First-principles data

According to r2SCAN, the La-Cu-Sn compound LaCu2Sn (Pmmn) has an electrons per atom (filled shells, Sn 5s) of 1.4, a band centre from the Fermi level (filled shells, Sn 5s) of -7.98 eV, an electrons per atom (filled shells, Sn 5p) of 3.2 and a band centre from the Fermi level (filled shells, Sn 5p) of -2.88 eV.